{"compound": "Pa2SI8", "space_group": "C2/m, #12", "method": "r²SCAN+rVV10", "ΔEf [eV per atom]": -1.06}
{"compound": "Cs2U2O16S3", "space_group": "P-421m, #113", "method": "DFT (r2SCAN)", "ΔEf [eV per atom]": -2.31}
{"compound": "PdKAs", "space_group": "C2/m, #12", "method": "r²SCAN+rVV10", "ΔEf [eV per atom]": -0.50}
{"compound": "VTc2O8", "space_group": "C2/m", "method": "r²SCAN+rVV10", "ΔEf [eV per atom]": -1.77}
{"compound": "Eu3BN3", "space_group": "P4/mmm, #123", "method": "DFT (r2SCAN)", "ΔEf [eV per atom]": -1.25}
{"compound": "YLa3Sb3", "space_group": "C2, #5", "method": "r²SCAN+rVV10", "ΔEf [eV per atom]": -1.29}
{"compound": "CsRb2CuCl5", "space_group": "Ibam", "method": "r²SCAN+rVV10", "ΔEf [eV per atom]": -1.83}
{"compound": "Ba2Pd3PtSb4", "space_group": "P-4m2", "method": "DFT (r2SCAN)", "ΔEf [eV per atom]": -0.86}
{"compound": "Ta2MgS4", "space_group": "Imm2, #44", "method": "DFT (r2SCAN)", "ΔEf [eV per atom]": -1.33}
{"compound": "Mn4O7F", "space_group": "P1", "method": "r²SCAN+U", "ΔEf [eV per atom]": -1.92}
{"compound": "Rb3K2AtO6", "space_group": "C2/m", "method": "DFT (r2SCAN)", "ΔEf [eV per atom]": -1.25}
{"compound": "Y6AsTe3Se2", "space_group": "C2/m, #12", "method": "r²SCAN+rVV10", "ΔEf [eV per atom]": -1.81}
{"compound": "V2NiPd8", "space_group": "C2/m", "method": "DFT (r2SCAN)", "ΔEf [eV per atom]": -0.17}
{"compound": "BiNaCs2", "space_group": "P63/mmc, #194", "method": "r²SCAN+rVV10", "ΔEf [eV per atom]": -0.53}
{"compound": "C9H8N2O", "space_group": "P-1, #2", "method": "r²SCAN+rVV10", "ΔEf [eV per atom]": -0.13}
{"compound": "EuHfSb2", "space_group": "R-3m", "method": "r²SCAN+rVV10", "ΔEf [eV per atom]": -0.97}